DFT results

Within DFT-LDA, TeSe2 [C2/m] is found to have a volume of 26.0 Å³ per atom.
Sr2AuO2Cl [R-3m] was studied in GGA-PBEsol (remark: doubtful), where its hole mass (harmonic mean over directions) equals 5.644 m_e.
PbSn₃F₄Br₄ [Cm] was studied in DD-RSH-CAM, where its calculated band gap equals 3.64 eV.
BaRh2Cu [R-3m] was studied in DFT-LDA, where its density of states within about 0.2 eV of the Fermi level equals 1.068 states/eV per atom and its mean Fermi velocity equals 1.698 10⁵ m/s.
Within HSE, SrSn4Se5 [Immm] is found to have a calculated smallest direct gap of 0.557 eV.
Within DFT-LDA, Al₂HgTe₄ [P4̄2m] is found to have a volume of 30.5 Å³ per atom.
B3 aluminium arsenide (+1.5% uniaxial strain along [110]) was studied in r²SCAN, where its density equals 3.670 g/cm³, its mean distance to the nearest neighbour equals 2.459 Å, its shortest distance from As to its first shell of neighbours equals 2.459 Å, its longest distance from As to its first shell of neighbours equals 2.471 Å and its mean transverse strain equals -0.365 %. In experiments on unstrained AlAs (F-43m), the density is 3.73 g/cm³ (300 K).
Within GGA-PBEsol, Cd₂Pt₄YCa₃ [C2] is found to have a density of states within about 0.4 eV of the Fermi level of 0.441 states/eV per atom, a shear modulus (Hill average) of 32.97 GPa, a Young's modulus (Hill average) of 88.08 GPa, a highest zone-centre vibration of the computed cell of 227.2 cm⁻¹, an energy of mixing from Ca2Pt2Cd and Y2Pt2Cd in the Immm structure of -1.582 meV/atom and a Poisson's ratio (Hill average) of 0.336.